{"compound": "solid Ir(hfac)3", "system": "molecular solid, space group: P21/c, formula units per primitive cell: 4, packing: hypothetical, from the Cr analog", "method": "rev-vdW-DF2", "remark": "this method missed its lab check on differences between like compounds; this functional's sublimation energies depend on the pseudopotentials", "ΔE_sub (static, no vibrations) [kJ/mol]": 121.8, "estimated sublimation enthalpy ΔH_sub at 298 K (static ΔE_sub − 2RT) [kJ/mol]": 116.9, "cohesive energy of the crystal relative to unrelaxed molecules [kJ/mol]": 128.5, "single-molecule energy change on optimisation in vacuo from the solid-state geometry [kJ/mol]": -6.7}
{"compound": "aqueous cleavage of the Si-C bond of Si(OH)3-CH2Cl (a cluster model of a low-k film, as made or after a plasma) by HF2⁻", "system": "microsolvated by 3 extra waters, 1 mol/L etchant, associative route", "method": "ωB97M-V/SMD//B3LYP-D4", "remark": "this method missed its lab check", "relative Gibbs energy of the pre-reactive complex (25 °C, separated reactants as zero) [kJ/mol]": 7.6, "free energy of TS1 (Si–F formation with H transfer) relative to the isolated reactants at 25 °C [kJ/mol]": 48.9, "Gibbs free energy change for forming the intermediate adduct from the separated reactants at 25 °C [kJ/mol]": 34.1, "ΔG‡ of TS2 for Si–C cleavage with 3 H transfers at 25 °C, measured from the separated reactants [kJ/mol]": 128.2, "ΔG of the product complex vs. separated reactants (25 °C) [kJ/mol]": -93.7}
{"compound": "rutile titanium dioxide", "space_group": "#136", "system": "Auᵢ defect", "method": "G0W0@r²SCAN + r²SCAN relaxation energies", "remark": "a lower state may be missing; spin-orbit coupling matters here, and is left out; less sure for a partly filled d or f shell; an unsure finite-size correction; the host's gap is unsure; not converged with the cell's size; not checked against measurements", "(3+/5+) charge transition level above the VBM [eV]": 0.94}
{"compound": "O at the fcc Cu Σ7(111) twist grain boundary", "system": "energetically preferred site, 1.16 nm² of boundary area per solute atom", "method": "r2SCAN", "d_min(O-Cu) at the O solute [angstrom]": 1.99, "net Bader charge of the O solute [e]": -1.14, "Voronoi volume of the O solute [Å³]": 8.3}
{"compound": "gaseous AlMe2(SiCl3)⁻", "system": "doublet, anion of: dimethyl(trichlorosilyl)aluminium", "method": "ωB97X-D3(BJ)", "zero-point energy [eV]": 2.079}
{"compound": "adlayer of NiCp on Si-terminated NiSi2(111)", "system": "1.15 nm² surface supercell", "method": "rev-vdW-DF2", "WF at 3.5 per nm² [eV]": 4.01, "Bader net charge per adsorbed species (mean) at 3.5/nm² [e]": -0.46, "WF at 5.2 per nm² [eV]": 4.70, "Bader net charge per adsorbed species (mean) at 5.2/nm² [e]": -0.46}
{"compound": "bare Mo(110)", "system": "reaction Mo(PhEt)2 → C16H19Mo* + H* (by C-H scission; Mo(PhEt)2 = bis(ethylbenzene)molybdenum) at a full inhibitor layer of acetic acid (bound by AcOH → C2H3O* + O* + ½ H2; 3.9 per nm²), less one molecule per cell,, 1.54 nm² cell", "method": "r²SCAN+rVV10", "remark": "not checked against measurements; an unconfirmed saddle; the adsorbed precursor is ionized, so this holds only at about one per cell; the inhibitors move aside, over an unknown barrier", "reaction barrier from the adsorbed state [eV]": 0.51}
{"compound": "HF-mediated Si–O bond scission in the SiO₂ model cluster Si(OSiH₃)(OH)F-OSiH₃ in water", "system": "microsolvated by 3 extra waters, 1 mol/L etchant, associative route", "method": "DLPNO-CCSD(T)/CBS//B3LYP-D4 plus ωB97M-V/SMD solvation", "remark": "this method missed its lab check; the change with temperature is unreliable", "decadic logarithm of the Eyring–Polanyi rate per bond in s⁻¹ at 80 °C with etchant at 1 mol dm⁻³": 2.7}
{"compound": "bare Ru(0001)", "system": "Zn atom (in CH3Zn; bonded to C, and to 3 Ru of the surface) of reacted ZnMe2 (split into CH3Zn (on Ru) and CH3 (on Ru)), coverage 0.99 per nm²", "method": "RPBE ΔSCF on r²SCAN+rVV10 geometries", "remark": "not checked against measurements; other products may be lower", "core-level Zn 2p3/2 binding-energy shift (relative to Zn bonded to 2 C in gaseous ZnMe2, after adding the adsorbate-free surface's work function) [eV]": -2.81}
{"compound": "WCl₅ adsorbed at the bare (100) face of cubic TaN, distorted", "system": "associative (non-dissociative) adsorption at 0.65 nm⁻²", "method": "vdW-DF2", "remark": "the thin slab distorts; the surface is metastable, as it has a lower form", "shortest bond from adsorbate W to surface Ta [angstrom]": 2.76}
{"compound": "AlB2-type yttrium diboride", "system": "r²SCAN geometry", "method": "r2SCAN", "areal ballistic conductance for transport normal to the (0001) plane [×10¹⁵ S/m²]": 0.532, "areal ballistic conductance for transport normal to the (101̄0) plane [×10¹⁵ S/m²]": 0.649, "areal ballistic conductance for transport normal to the (112̄0) plane [×10¹⁵ S/m²]": 0.645, "areal ballistic conductance for transport normal to the (101̄1) plane [×10¹⁵ S/m²]": 0.616}
{"compound": "wurtzite-phase Al₀.₆₇Sc₀.₃₃N (0001) layer between two grounded Ti-terminated TiN (111) contacts", "system": "8 cation planes thick, ordered alloy with zigzag chains of the rarer cation, at -1% biaxial strain, rock-salt TiN strained to fit the film, abrupt single-domain model, at the interface that the polarization points toward", "method": "r²SCAN+rVV10", "remark": "not checked against measurements; the electrode is strained by up to 6.5%", "vertical distance between the outermost film cations and the electrode's surface plane [angstrom]": 2.62, "interface-plane rumpling on the electrode side [angstrom]": 0.21, "electrode Bader charge (half nearest the interface) [e/nm²]": -0.29, "average Bader charge of the film's outermost N atoms [e]": -2.23, "maximum protrusion of film nitrogen beyond the film's outermost cations [angstrom]": -0.54}
{"compound": "gaseous Mo(NMe2)2", "system": "name: bis(dimethylamido)molybdenum", "method": "PBE0-D3(BJ)//ωB97X-D3(BJ)", "remark": "not checked against measurements", "VIE [eV]": 6.42, "IE_ad [eV]": 5.78, "vertical first electron affinity [eV]": 0.21, "adiabatic electron affinity (AEA) [eV]": 0.31, "first VDE of the corresponding monoanion [eV]": 0.30}
{"compound": "substitutional Nb–S vacancy complex, with Nb at the W site, in freestanding monolayer 2H-WS₂", "method": "rev-vdW-DF2", "remark": "such values missed their lab check", "(-/0) charge transition level above the VBM [eV]": 0.49, "(-/0) charge transition level below the CBM [eV]": 1.37, "(0/-1) transition level referenced to vacuum [eV]": -5.44}
{"compound": "4H-silicon carbide", "system": "Hᵢ defect, 4H phase, in the -1 charge state", "method": "HSE06", "distance between H and its nearest Si neighbour [angstrom]": 1.79, "k_stretch(H–Si) for the nearest Si [eV/Å²]": 0.2, "distance from H to each of its 2nd to 4th closest Si neighbours [angstrom]": 1.81, "k_stretch(H–Si) for the 2nd–4th closest Si atoms to H [eV/Å²]": -0.2, "d_H–C (6 nearest C) [angstrom]": 2.22, "longitudinal force constant Φ_L(H–C) for the 6 C atoms nearest to H [eV/Å²]": 3.4}
{"compound": "HF₂⁻-induced Si–Si bond breaking in water at a Si(OH)-Si vertex of the H-passivated Si10 cage mimicking Si(111)", "system": "microsolvated by 3 extra waters, 1 mol/L etchant, associative route", "method": "ωB97M-V/SMD//B3LYP-D4", "remark": "this method missed its lab check", "relative Gibbs energy of the pre-reactive complex (25 °C, separated reactants as zero) [kJ/mol]": 17.0, "ΔG‡(TS1) vs. separated reactants (Si–F formation, 25 °C) [kJ/mol]": 52.5, "G_rel of the 1st intermediate (adduct, T = 25 °C, referenced to separated reactants) [kJ/mol]": 40.6, "Gibbs free energy of the second intermediate (bond cleaved, new group on the central atom) relative to the separated reactants at 25 °C [kJ/mol]": 47.4, "relative free energy of TS3 (2 H transfers, 25 °C, isolated reactants = 0) [kJ/mol]": 73.7, "ΔG of the product complex vs. separated reactants (25 °C) [kJ/mol]": -62.0}
{"compound": "diamond cubic silicon", "space_group": "#227", "system": "Au_Si defect, lowest-energy configuration for each charge state", "method": "DD-r²SCAN", "remark": "the spin is unsure", "algebraically smallest eigenvalue of P_ij, the elastic dipole tensor, in the -1 charge state with E_F at the valence-band edge (positive if the crystal expands) [eV]": -8.0, "intermediate principal value of the elastic dipole tensor (positive = expansive) for charge state -1, Fermi level at the VBM [eV]": 5.9, "maximum principal elastic dipole, charge -1, E_F − E_VBM = 0 (positive for expansion) [eV]": 5.9}
{"compound": "the gas-phase reaction Ga(NCO)3 → Ga(NCO)2 + NCO", "method": "a collision-limit estimate on ωB97M(2)//PBE0-D3(BJ)", "remark": "not checked against measurements", "log10(k∞,max/s⁻¹) at 200 °C": -27.2, "log10(k∞,max/s⁻¹) at 300 °C": -19.1, "log10(k∞,max/s⁻¹) at 400 °C": -13.5}
{"compound": "tetratin triphosphide (Sn₄P₃)", "space_group": "#166", "system": "r²SCAN geometry", "method": "HSE06", "areal ballistic conductance for transport normal to the (0001) plane [×10¹⁵ S/m²]": 0.258, "areal ballistic conductance for transport normal to the (101̄0) plane [×10¹⁵ S/m²]": 0.387, "areal ballistic conductance for transport normal to the (112̄0) plane [×10¹⁵ S/m²]": 0.399, "areal ballistic conductance for transport normal to the (101̄1) plane [×10¹⁵ S/m²]": 0.385}
{"compound": "the aqueous cleavage of the Ti-O bond of Ti(OH)3-OSi(OH)3 (a cluster model of a silicate of Ti) by HF with H3O⁺", "system": "3 further explicit waters, etchant at 1 mol/L, its parts already together, a path on which the metal first binds the new group", "method": "PBE0-D3(BJ)/SMD//B3LYP-D4", "remark": "this method missed its lab check; the change with temperature is unreliable; the metal has fewer neighbors than in many solids, so may react far more easily than its film; the metal may hold too few waters; ωB97M-V's barriers on metals are below measured ones; forms with a further bridge, which can be much lower, were left out", "log10 of the Eyring rate constant per bond (s⁻¹) at 80 °C and 1 M preassociated etchant": 7.3}
{"compound": "lutetium monosilicide (LuSi)", "space_group": "#63", "system": "V_Si defect", "method": "r²SCAN + dilute-defect thermodynamics with r²SCAN vibrations", "remark": "this method missed its lab check on diffusion in compounds", "log10 c_eq (per lattice site) at 400 °C, stoichiometric composition": -15.1, "log10 of the equilibrium defect concentration per lattice site at 400 °C with 0.2 at.% excess Lu": -2.4, "log10 of the equilibrium defect concentration per lattice site at 400 °C with 0.2 at.% excess Si": -23.7}
{"compound": "gaseous YCp", "system": "name: (cyclopentadienyl)yttrium", "method": "B2GP-PLYP-D3(BJ)//ωB97X-D3(BJ)", "remark": "not checked against measurements", "first VDE of the corresponding monoanion [eV]": 0.27}
{"compound": "(101) surface of α-cristobalite SiO₂ with 4.9 Q³ silanols/nm²", "system": "loss peak (mostly the O-H stretch of weakly hydrogen-bonded OH bonded to Si) in the infrared difference spectrum (after less before, reacting groups only, field normal to the surface, 20 cm-1 line width) of the step O-H* + HfBr4 → O-HfBr3* + HBr, 1.6 nm² supercell", "method": "r²SCAN+rVV10", "remark": "not checked against measurements; the product may have lower forms", "lost infrared intensity, normalised to one cell and quoted for a single line of matching height [km/mol]": 36}
{"compound": "amorphous In-Zn-O with In:Zn = 1:2", "system": "In atom (bonded to 6 O; 3.80 Å from the defect) at an O vacancy (charge 0; the missing O was bonded to 4 In; nearest metals In at 1.7 Å, In at 1.8 Å, In at 2.5 Å, Zn at 2.9 Å and In at 2.9 Å)", "method": "r2SCAN", "remark": "not checked against measurements; a learned potential made the glass; includes a lasting rearrangement of the glass; with the core hole its sign may differ", "initial-state contribution to the In 1s binding energy shift from the average over In atoms in the defect-free film [eV]": 0.12, "initial-state contribution to the In 1s binding energy shift, referenced to the same atom with no defect present [eV]": 0.18}